## tetragonal Al4P3As [P-4m2], point defect V_P^0 (site 2 of 2), biaxially strained by +1.5% in the (001) plane, cell of 32 atoms
r²SCAN results
remark: doubtful
theoretical largest eigenvalue gap in the neighborhood of the Fermi level: 0.947 eV

## ruthenium metal, (10-10)-oriented film, thickness t ≈ 7 Å
PBEsol results
electron work function: 5.09 eV

## V3GeN [Cmcm]
PBEsol results
formation energy: -0.85 eV/atom

## monoclinic In5AlAs2Sb4 [Pm]
PET-OMAD-S (machine-learned potential) results
atomic volume: 31.4 Å^3/atom

## tetragonal PbSnO2 [P4mm], freestanding sheet, 2-layer
PBE0@PBE results
remark: doubtful
VBM depth below vacuum: 6.35 eV

## hexagonal MoRuP(10-10) [P-62m], 5.2 Å thick film
PBE results
electron work function: 4.21 eV

## rhombohedral CoZnAsBr(11-20) [R3m], 3.5 Å thick film
LDA results
surface energy: 0.55 J m⁻²

## 4H-cadmium(II) iodide, freestanding sheet, thickness 1 layer
r²SCAN+D3(BJ) results
reciprocal of the direction-averaged inverse hole effective mass: 0.762 m_e

## tetragonal MoWSi4(100) [P4/nmm], 6.4 Å thick film
PBE results
surface energy: 2.66 J m⁻²

## NiTe [R-3m], sheet, 3 layers
PBE+D3(BJ) results
electronic density of states near the Fermi level (within about 0.2 eV): 0.695 states/eV per atom

## tetragonal Cd2TeS [P-4m2]
PBEsol results
calculated density: 5.459 g/cm^3
mean NN distance: 2.620 Å
mean interatomic distance between tellurium and its 4 nearest neighbouring atoms: 2.777 Å
mean interatomic distance between sulfur and its 4 nearest neighbouring atoms: 2.567 Å

## B1 tantalum monocarbide
PBE results
bulk modulus B0: 326 GPa
observed: bulk modulus = 330 GPa (298 K, isothermal)

## hexagonal boron nitride [P-6m2], freestanding sheet, 2-layer
r²SCAN+rVV10 results
remark: doubtful
VBM depth below vacuum: 6.10 eV

## Ta [Im-3m], (110) surface, 7.0 Å film
BLYP results
surface energy: 1.79 J m⁻²
observed: Ta (Im-3m): mean surface energy = 2.5 J/m² (solid-vapor, at the melting point)

## β-YDS, point defect Al_Si, 25% Al doping
PBE0 results
theoretical largest eigenvalue gap in the neighborhood of the Fermi level: 5.412 eV
theoretical energy gap between occupied and unoccupied states: 1.494 eV
net spin magnetisation per cell: 1 μ_B
highest spin moment of any atom: 0.556 μ_B

## alpha-beryllium bromide, point defect B_Be, 25% B doping
PBE+D3(BJ) results
remark: doubtful
highest spin moment of any atom: 0.360 μ_B